- amorphous H$_{12}$Si$_{108}$ (a-Si:H, 10 at.% H), reaction Si-Si + H2 → Si-H + H-Si of one molecule with one Si-Si bond, cleaving one typical 2.33 Å bond, attacked Si 4-fold and leaving Si 4-fold coordinated by Si, angles to the bond at the leaving atom 89°, 111° and 134°: transition-state theory on r²SCAN+rVV10 (remark: not checked against measurements; a learned potential made the glass; other bonds change too; some cells of the glass have a lower form; may be several orders of magnitude too high; no tunnelling or back reaction) log10 of the rate per bond in s⁻¹ (in equilibrium with the gas at 1 bar, 25 °C) -22.5
- amorphous Hf2Si2O5N2, reaction Hf-N + NH3 → Hf-NH2 + H-N of one molecule with one Hf-N bond, at one 2 Å bond picked as typical, with the attacked Hf bonded to 5 O and 1 N, and the leaving N to 2 Si and 1 Hf at angles of 100° and 139° to the bond: transition-state theory on r²SCAN+rVV10 (remark: not checked against measurements; a learned potential made the glass; other bonds change too; may be several orders of magnitude too high; the search is unsure in glasses with a metal; the attacked bond doesn't fully break; a higher saddle may lie on the way; no tunnelling or back reaction) log10 of the rate per bond in s⁻¹ (in equilibrium with the gas at 1 bar, 25 °C) -24.4
- hydrogenated amorphous silicon nitride (SiN:H) with 20% H (modelled as Si44N62H26), reaction Si-N + H2S → Si-SH + H-N of one molecule with one Si-N bond, at one 1.79 Å bond picked for a low transition state, for a low product and as typical, with the attacked Si bonded to 1 H and 3 N, and the leaving N to 1 H and 2 Si at angles of 109° and 136° to the bond: transition-state theory on r²SCAN+rVV10 (remark: not checked against measurements; the glass is a bond-switching model; may be several orders of magnitude too high; includes a lasting rearrangement of the glass; no tunnelling or back reaction) log10 of the rate per bond in s⁻¹ (in equilibrium with the gas at 1 bar, 25 °C) 1.8
- PSG with a 1:8 P:Si atomic ratio (modeled as Si$_{32}$P$_{4}$O$_{74}$), reaction P-O + NH3 → P-NH2 + H-O of one molecule with one P-O bond, attack at P 4-fold coordinated by O, leaving O linked to 1 P and 1 Si with a 147° bond angle, one 1.58 Å bond chosen for low product energy: transition-state theory on r²SCAN+rVV10 (remark: not checked against measurements; the glass is a bond-switching model; other bonds change too; the highest of 2 saddles; the H passes by way of another atom; a higher saddle may lie on the way; no tunnelling or back reaction) log10 of the rate per bond in s⁻¹ (in equilibrium with the gas at 1 bar, 400 °C) -3.5, log10 of the rate per bond in s⁻¹ (in equilibrium with the gas at 1 bar, 900 °C) 0.2